Computed values

When MoOCl4 adsorbed on a full inhibitor layer of butanethiol (bound by BuSH → C4H9S* + ½ H2; 6.1 per nm²), less one molecule per cell, on bare W(110) surface (A = 1.48 nm² per cell) is calculated with transition-state theory on r²SCAN+rVV10 (remark: not checked against measurements; the reference layer relaxed to a lower form; with estimated vibrations), the Arrhenius desorption activation energy of the intact molecule at 400 °C is 4.16 eV, the log10(ν_des / s⁻¹) for desorption of the intact molecule at 400 °C is 18.0, the decadic logarithm of the molecular desorption rate constant in s⁻¹ at 250 °C is -22.2, the decadic logarithm of the molecular desorption rate constant in s⁻¹ at 400 °C is -13.2 and the decadic logarithm of the molecular desorption rate constant in s⁻¹ at 550 °C is -7.5.

We ran transition-state theory on r²SCAN+rVV10 on the reaction [C8H17O3P]H* + MoO2Cl2 → [C8H17O3P]MoO2Cl* + HCl at a full inhibitor layer of octylphosphonic acid (bound by OctPO3H2 + NH2* → PC8H18O3* + NH3; 4.3 per nm²), less one molecule per cell, on a-Si3N4 surface bearing 4.3 NH2 groups and 4.3 NH groups per nm² (1.16 nm² supercell, gas pressure 10 Pa) (remark: not checked against measurements; a chelated product may be lower; an unconfirmed saddle; its edge-sharing tetrahedra may be unusually reactive; one patch of a glass that a learned potential made; the reference layer relaxed to a lower form; the separated products may be too high; the slab has a lower form; with estimated vibrations) and found that its log10 of the net rate per site in s⁻¹ at 250 °C, for this reaction in the absence of competing ones is -0.7, its log10 of the net rate per site in s⁻¹ at 400 °C, for this reaction in the absence of competing ones is -0.7 and its log10 of the net rate per site in s⁻¹ at 550 °C, for this reaction in the absence of competing ones is -0.7.

When the reaction C3H7O* + H2 → iPrOH + H* at a full inhibitor layer of isopropanol (bound by iPrOH → C3H7O* + ½ H2; 5.0 per nm²) on TiN(100) (clean surface) (A = 1.78 nm² per cell) is calculated with RPBE//r²SCAN+rVV10 (remark: r2SCAN+rVV10 missed its lab check on layers' densities and losses; the reference surface relaxed to a lower form), the ΔE‡ relative to the separated reactants is 0.76 eV, the largest barrier from a minimum on the path itself is 0.38 eV, the reaction energy with the products still adsorbed, referenced to the separated reactants is 0.71 eV, the ΔE, separated reactants → separated products is -0.31 eV and the by-product desorption energy is -1.02 eV.

When the reaction O-H* + HfCl4 → O-HfCl3* + HCl at a full inhibitor layer of butanethiol (bound by BuSH + NH2* → C4H9S* + NH3; 3.8 per nm²) on aminated monoclinic HfO2(001), with 3.8 bridging NH2 and 3.8 bridging OH per nm² (1.06 nm² cell) is calculated with r²SCAN+rVV10 (remark: not checked against measurements; other bonds change too; the slab has a lower form), the ΔE, separated reactants → separated products is -0.04 eV.

We ran HSE06-D3(BJ)//r²SCAN+rVV10 on the reaction [C2H6N]* + Ru(EtCp)2 → EtCp* + [C2H6N]Ru(EtCp) (Ru(EtCp)2 = bis(ethylcyclopentadienyl)ruthenium) at a full inhibitor layer of (dimethylamino)trimethylsilane (bound by SiMe3(NMe2) → SiC3H9* + C2H6N*; 0.7 per nm²) on dried amorphous SiO2, with strained, exposed Si and 1.4 free OH per nm² (1.45 nm² cell) (remark: not checked against measurements; a higher saddle may lie on the way; from a constrained structure, not a true saddle; one patch of a glass that a learned potential made; the slab has a lower form) and found that its ΔE‡ relative to the separated reactants is 3.59 eV and its activation energy from the adsorbed state is 4.76 eV.

When the reaction C5H15N2Si* → CH3* + C4H12N2Si* at a full inhibitor layer of tris(dimethylamino)(methyl)silane (bound by SiMe(NMe2)3 → SiC5H15N2* + C2H6N*; 1.3 per nm²) on bare Mo(110) surface (A = 1.54 nm² per cell) is calculated with transition-state theory on rev-vdW-DF2//r²SCAN+rVV10 (remark: r2SCAN+rVV10 missed its lab check on layers' densities and losses; a higher saddle may lie on the way; with estimated vibrations), the Arrhenius E_a,fwd at 250 °C is 0.75 eV, the common logarithm of the forward-reaction rate coefficient in s⁻¹ at 250 °C is 5.4 and the log10 of forward reaction events per site per second at 250 °C, disregarding the reverse reaction is 5.4.

When bis(ethylcyclopentadienyl)ruthenium adsorbed on a full inhibitor layer of (dimethylamino)trimethylsilane (bound by SiMe3(NMe2) → SiC3H9* + C2H6N*; 1.1 per nm²), less one molecule per cell, on (2×2) oxygen-covered Ru(0001) surface (¼ ML in threefold hcp sites) (1.76 nm² supercell, gas pressure 10 Pa) is calculated with transition-state theory on r²SCAN+rVV10 (remark: not checked against measurements; with estimated vibrations), the log₁₀ of the equilibrium fractional surface coverage of the undissociated molecule at 250 °C, reactions excluded is 0.0.

When HfCl4 adsorbed on a full inhibitor layer of butanethiol (bound by BuSH → C4H9S* + ½ H2; 5.6 per nm²) on bare Cu(110) surface (1.08 nm² supercell, gas pressure 10 Pa) is calculated with transition-state theory on rev-vdW-DF2//r²SCAN+rVV10 (remark: not checked against measurements; with estimated vibrations), the log₁₀ of the equilibrium fractional surface coverage of the undissociated molecule at 250 °C, reactions excluded is -10.6.

When bis(acetylacetonato)dioxomolybdenum adsorbed on a full inhibitor layer of bis(dimethylamino)dimethylsilane (bound by SiMe2(NMe2)2 + H* → SiC4H12N* + C2H7N; 1.8 per nm²), less one molecule per cell, on amorphous Al2O3 with 7.2 OH per 100 Å² of surface (A = 1.11 nm² per cell) is calculated with rev-vdW-DF2//r²SCAN+rVV10 (remark: not checked against measurements; crowded by its periodic images; one patch of a glass that a learned potential made; the slab has a lower form), the adsorption energy for molecular (undissociated) adsorption, negative if favourable is -1.70 eV.

When tetrakis(dimethylamido)hafnium adsorbed on a full inhibitor layer of ethanol (bound by EtOH + OH* → C2H5O* + H2O; 5.7 per nm²), less one molecule per cell, on native cobalt oxide, modelled as wurtzite CoO(0001) with 5.7 bridging OH/nm² (A = 1.40 nm² per cell) is calculated with transition-state theory on optB88-vdW//r²SCAN+rVV10 (remark: not checked against measurements; this method nearly closes the oxide's gap; with estimated vibrations), the decadic logarithm of the molecular desorption rate constant in s⁻¹ at 150 °C is 10.2, the decadic logarithm of the molecular desorption rate constant in s⁻¹ at 250 °C is 12.0 and the decadic logarithm of the molecular desorption rate constant in s⁻¹ at 350 °C is 13.1.

When the reaction MoO2(acac)2 → C10H13MoO6* + H* (by C-H scission, on the surface's metal atoms; MoO2(acac)2 = bis(acetylacetonato)dioxomolybdenum) on distorted bare cubic TaN(100) surface (1.54 nm² supercell, gas pressure 10 Pa) is calculated with transition-state theory on r²SCAN+rVV10 (remark: this method missed its lab check on sticking probabilities; crowded by its periodic images; its electronic state is in doubt; other bonds change too; the ideal slab's distortion is peculiar to this cell), the log10 of the rate constant of the reverse reaction in s⁻¹ at 250 °C is 8.6.

When the initial uptake of (cyclopentadienyl)tris(dimethylamido)hafnium with no inhibitor on (2×1)-reconstructed Si(100), half OH- and half H-terminated with one of each per dimer and every OH on the same side of the row, versus a-SiO2 with 4.1 OH nm⁻² (under 10 Pa of precursor) is calculated with transition-state theory on HSE06-D3(BJ)//r²SCAN+rVV10 (no better than guessing on published processes) (remark: r2SCAN+rVV10 missed its lab check on sticking probabilities; first steps on ideal surfaces, not a film's selectivity; one patch of a glass that a learned potential made; the slab has a lower form; this approach missed its lab check on selectivity), the log₁₀ of the hydroxylated Si-to-SiO2 uptake rate ratio at 150 °C is 0.0, the log₁₀ of the hydroxylated Si-to-SiO2 uptake rate ratio at 250 °C is 0.0 and the log₁₀ of the hydroxylated Si-to-SiO2 uptake rate ratio at 350 °C is -0.1.

We ran transition-state theory on HSE06-D3(BJ)//r²SCAN+rVV10 on the reaction MoO2Cl2 → MoOCl2(H)* + O* (in which the surface's Si-Ge bond parts, with what it took from the surface in brackets) at a full inhibitor layer of (dimethylamino)trimethylsilane (bound by SiMe3(NMe2) + H* → SiC3H9* + C2H7N; 3.3 per nm²), less one molecule per cell, on Si0.5Ge0.5(100) whose mixed Si-Ge dimers bear OH on Si and H on Ge, on alternating sides of the row (1.22 nm² supercell, gas pressure 10 Pa) (remark: not checked against measurements; a structure isn't fully relaxed; from a constrained structure, not a true saddle; one random arrangement of the alloy; other bonds change too; the product can fall back, so it assumes a further step that takes 1 s; with estimated vibrations) and found that its log10 of the net rate per site in s⁻¹ at 250 °C, for this reaction in the absence of competing ones is -3.5, its log10 of the net rate per site in s⁻¹ at 400 °C, for this reaction in the absence of competing ones is -4.2 and its log10 of the net rate per site in s⁻¹ at 550 °C, for this reaction in the absence of competing ones is -6.1.